Simulation summary

With r²SCAN, we obtain for AlIn6PAs6 (Cm, no. 8) a heat of formation of -0.42 eV atom⁻¹.